Calculated properties

AlSb, doped with 10^17.55 cm⁻³ Zn, grown at 400 °C with anion share 0.3
functional: our DFT code (r²SCAN)
base-10 logarithm of the hole concentration per cm³: 17.48
acceptor level E_A: 0.0334 eV
supersaturation of the dopant: -0.492 eV

CuI–CuBr alloy (35% CuBr) doped with Li to 10^19.25 cm⁻³ and grown at 250 °C at anion share 0.6
functional: VASP (PBEsol with hybrid band edges)
base-10 logarithm of the hole concentration per cm³: 18.03
acceptor level E_A: 0.181 eV
log10 of the compensating charge density in cm⁻³: 17.97

WS2 with 10^20.6 niobium dopant atoms per cubic centimetre, synthesized at 1100 °C with the anion share set to 0.85
functional: HSE06 defect energies in mass action
base-10 logarithm of the hole concentration per cm³: 20.60
log₁₀(solubility/cm⁻³): 20.69
supersaturation of the dopant: -0.0633 eV

SnS with 10^17.5 nitrogen dopant atoms per cubic centimetre, synthesized at 400 °C with the anion share set to 1
functional: VASP (PBEsol)
base-10 logarithm of the hole concentration per cm³: 19.37
acceptor level E_A: 0.00138 eV
log10 of the compensating charge density in cm⁻³: 17.5
supersaturation of the dopant: 0.557 eV